Crystal & Space group & Case & Theory & Remark & Result \\
\hline
monoclinic Hg₂PCl₂ & C2/m, #12 & - & HSEsol & - & calculated widest gap in the density of states around E_F 2.554 eV; calculated energy of the lowest unoccupied state relative to the highest occupied state 2.554 eV \\
(110) orthorhombic SnGe₂ surface & Imma, #74 & 6.0 Å film, hydrogen-capped & r²SCAN+rVV10 & - & conduction band minimum below the vacuum level 3.01 eV \\
rhombohedral Sr₂RuGa & R3m, #160 & neutral strontium vacancy (V_Sr) (site 1 of 2), 28-atom cell, from the pure elements & DFT (PBEsol) & - & ΔE_f 2.22 eV \\
tetragonal Y₃ZnAl₂ & P4/mmm, #123 & substitutional nickel impurity at the aluminum site (Ni_Al), 1 in 8 & HSEsol & - & N(E) within ~0.4 eV of E_F 0.473 states/eV per atom \\
cubic Ba₂CaSeO₆ & Fm3̄m, #225 & - & hybrid DFT (HSE06) & - & calculated widest gap in the density of states around E_F 4.481 eV; calculated energy of the lowest unoccupied state relative to the highest occupied state 4.481 eV \\
(110) tetragonal ScTi₄In₅ surface & P4/mmm, #123 & 8.5 Å film & HSE03 & - & N(E) within ~0.2 eV of E_F 0.379 states/eV per atom \\
tetragonal Nb₂MnSi₂ & P4/mbm, #127 & - & hybrid DFT (HSE06) & not the ground state & N(E) within ~0.2 eV of E_F 0.311 states/eV per atom; spin polarisation near the Fermi level 57.25 %; maximum local spin moment 3.924 Bohr magnetons \\
(112̄0) trigonal TiNiAl₂ surface & P3m1, #156 & 9.8 Å film & HISS & - & N(E) within ~0.2 eV of E_F 0.447 states/eV per atom \\
monoclinic ordered Mg₀.₇₅Zn₀.₂₅S₀.₇₅Te₀.₂₅ & Pm, #6 & - & HLE17 & - & orientationally averaged effective hole mass (harmonic average) 0.502 mₑ \\
monoclinic Rh₁₈BiP₁₁ & C2, #5 & - & r²SCAN-L & - & N(E) within ~0.4 eV of E_F 0.421 states/eV per atom \\
Zr2MoSi6 & C222 & neutral Zr vacancy, 36-atom cell & hybrid DFT (HSE06) & - & N(E) within ~0.4 eV of E_F 0.269 states/eV per atom \\
triclinic Sc₄Al₄SO₁₁ & P1, #1 & close pair & hybrid DFT (HSE06) & - & calculated widest gap in the density of states around E_F 4.860 eV; calculated energy of the lowest unoccupied state relative to the highest occupied state 4.860 eV; binding energy E_b of the defect pair (negative for attraction) -0.795 eV \\
monoclinic Ag₇Al & C2/m, #12 & neutral silver vacancy (V_Ag) (next to 10 Ag and 2 Al), 32-atom cell, Ag-rich & DFT (PBEsol) & - & ΔE_f 0.94 eV \\
triclinic MgAuInTe₃ & P1, #1 & - & AK13 & - & calculated band gap 0.68 eV \\
(010) orthorhombic WSi₂C₃ surface & Imm2, #44 & 9.6 Å film & r²SCAN+SOC & doubtful: it includes the strain energy of another functional's geometry & E_surf 1.46 J/m² \\
Ca2RhIn3 & P63/mmc & (10-10) surface, 15.3 Å film & DFT (r2SCAN) & - & vacuum work function 3.21 eV \\
(001) monoclinic CsAlSe₂ surface & C2/c, #15 & 11.1 Å film & DFT (PBEsol) & - & conduction band minimum below the vacuum level 2.70 eV \\
rhombohedral Ag₁₉PdCu₁₂ & R3m, #160 & - & SG4 & - & N(E) within ~0.4 eV of E_F 0.282 states/eV per atom \\
tetragonal Mg₅Zn & P4/mmm, #123 & neutral oxygen interstitial (Oᵢ), 54-atom cell & DFT (PBEsol) & - & N(E) within ~0.4 eV of E_F 0.394 states/eV per atom \\
rhombohedral In₄GaAlN₆ & R3, #146 & - & hybrid DFT (HSE06) & - & calculated widest gap in the density of states around E_F 1.543 eV; calculated energy of the lowest unoccupied state relative to the highest occupied state 1.543 eV \\
(100) tetragonal MgTl₂SiSe₄ surface & I4̄2m, #121 & 4.0 Å film & hybrid DFT (HSE06) & - & E_surf 0.19 J/m² \\
InGa2Al3P6 & P-4m2 & Ni substituting for Ga, 1 in 4 & hybrid DFT (HSE06) & - & calculated widest gap in the density of states around E_F 0.794 eV; calculated energy of the lowest unoccupied state relative to the highest occupied state 0.000 eV \\
tetragonal BaCu₆As₂ & P4/mmm, #123 & substitutional germanium impurity at the arsenic site (Ge_As), 1 in 8 & DFT (PBEsol) & - & N(E) within ~0.4 eV of E_F 0.318 states/eV per atom \\
orthorhombic PtPdSi & Pnma, #62 & neutral palladium-on-platinum antisite (Pd_Pt), 24-atom cell & DFT (r2SCAN) & - & average outward relaxation of the first-neighbor shell around the defect 0.010 Å; greatest distance moved by any host atom 0.045 Å \\